DFT results

LDA run on rhombohedral MgY3Zn4 (R-3m), In on the Mg site (InMg), 1 in every 4 substituted (remark: doubtful: it includes the strain energy of another functional's geometry) finished: substitution energy = -0.18 eV
PBEsol run on monoclinic In3Ga3As4Sb2 (Pm), Se on the As site (SeAs) (site 4 of 4), 1 in every 8 substituted (remark: doubtful) finished: substitution energy = -0.13 eV
LDA run on orthorhombic HfWSi (Pnma), Sc on the Hf site (ScHf), 1 in every 8 substituted (remark: doubtful: it includes the strain energy of another functional's geometry) finished: substitution energy = -0.01 eV
r2SCAN run on zincblende indium mononitride, Rh on the In site (RhIn), 1 in every 16 substituted (remark: doubtful: it includes the strain energy of another functional's geometry) finished: substitution energy = 3.45 eV
SevenNet-l3i5 (machine-learned potential) run on tetragonal HfNi2Si2 (I4/mmm), Al on the Ni site (AlNi), 1 in every 10 substituted finished: substitution energy = 1.22 eV
HSE06 run on rhombohedral La2Pd6B (R-3m), C on the B site (CB), 1 in every 4 substituted finished: substitution energy = 2.43 eV
SevenNet-0 (machine-learned potential) run on 6R-calcium disilicide (R-3m), Na on the Ca site (NaCa), 1 in every 8 substituted finished: substitution energy = 1.11 eV
HSE06 run on Mg3V2O8 (Cmce), Ti substituting for Mg (site 2 of 2), 1 in 6 finished: substitution energy = -0.70 eV
r2SCAN run on orthorhombic cadmium diphosphide, Ni on the Cd site (NiCd), 1 in every 8 substituted finished: substitution energy = 1.00 eV
SevenNet-l3i5+D3(BJ) (machine-learned potential) run on tetragonal LiAgGa2S4 (I-4), Pb on the Ag site (PbAg), 1 in every 4 substituted finished: substitution energy = 0.57 eV
r2SCAN run on monoclinic CaPtAl4 (P21/m), In on the Al site (InAl) (4-fold site), 1 in every 16 substituted finished: substitution energy = 0.66 eV
MACE-MPA-0 (machine-learned potential) run on rhombohedral BaSrCl4 (R-3m), O on the Cl site (OCl) (10-fold site), 1 in every 16 substituted finished: substitution energy = 1.48 eV
PBEsol run on anti-ThCr2Si2-type La2BiO2, Cd on the Bi site (CdBi), 1 in every 5 substituted finished: substitution energy = 1.18 eV
PBEsol run on monoclinic Zr5AlPb2 (C2/c), Ga on the Al site (GaAl), 1 in every 4 substituted finished: substitution energy = -0.42 eV
HSE06 run on wolframite indium orthoniobate, Li on the In site (LiIn), 1 in every 8 substituted finished: substitution energy = 4.17 eV
PBEsol run on tetragonal Al2WO6 (P42/mnm), Ta on the W site (TaW), 1 in every 4 substituted finished: substitution energy = -0.62 eV
rVV10 run on hexagonal gallium monoselenide (P-6m2), Rh on the Ga site (RhGa) (site 1 of 2), 1 in every 16 substituted (remark: doubtful) finished: substitution energy = 1.70 eV
r2SCAN run on AlAsSiS, Ga on the Al site (GaAl) in a sheet, 1 in every 12 substituted finished: substitution energy = 0.52 eV
PBEsol run on wolframite-type magnesium molybdate, Ti on the Mo site (TiMo), 1 in every 4 substituted finished: substitution energy = 1.58 eV
HSE06 run on tetragonal Ag2ZnGeTe4 (I-4), As on the Te site (AsTe), 1 in every 16 substituted (remark: doubtful: it includes the strain energy of another functional's geometry) finished: substitution energy = 1.34 eV
SOGGA run on tetragonal LaYPd6 (P4/mmm), Ta on the Y site (TaY), 1 in every 4 substituted (remark: doubtful) finished: substitution energy = 0.98 eV
HSE06 run on monoclinic Ga3Al4N7 (Cm), Fe on the Ga site (FeGa) (site 3 of 3), 1 in every 6 substituted finished: substitution energy = 1.12 eV
WC run on tetragonal Y4CS3 (I4/mmm), I on the S site (IS) (site 1 of 2), 1 in every 12 substituted (remark: doubtful: it includes the strain energy of another functional's geometry) finished: substitution energy = 3.34 eV
PBEsol run on tetragonal CrNi6Sb (P4/mmm), Mn on the Ni site (MnNi) (next to 2 Cr, 8 Ni and 2 Sb), 1 in every 24 substituted (remark: doubtful) finished: substitution energy = -0.09 eV
PET-MAD-S 1.6 (machine-learned potential) run on tetragonal Pb2SSe (P4mm), Cl on the S site (ClS), 1 in every 8 substituted finished: substitution energy = -0.45 eV
HSE06 run on orthorhombic strontium hafnium oxide (Pnma), Bi on the Hf site (BiHf), 1 in every 8 substituted finished: substitution energy = 9.40 eV
PBEsol run on orthorhombic zinc silicon nitride (Pna21), In on the Zn site (InZn), 1 in every 8 substituted finished: substitution energy = 2.87 eV
r2SCAN run on monoclinic MgCd2ZnTe4 (C2), I on the Te site (ITe) (site 1 of 5), 1 in every 16 substituted finished: substitution energy = 1.27 eV
optB88-vdW run on Pd12AuIn3 (P4/mmm), Ge substituting for In (site 2 of 2), 1 in 6 (remark: doubtful: it includes the strain energy of another functional's geometry) finished: substitution energy = 0.62 eV
MACE-MPA-0 (machine-learned potential) run on CoIn (P6/mmm), Zn substituting for In (site 2 of 2), 1 in 18 finished: substitution energy = 0.04 eV
PBEsol run on MoPt2-type WPt2, Mg on the W site (MgW), 1 in every 9 substituted finished: substitution energy = -0.32 eV
r2SCAN+rVV10 run on tetragonal MnFeRh4Al2 (P4/mmm), Mg on the Mn site (MgMn), 1 in every 4 substituted finished: substitution energy = 0.01 eV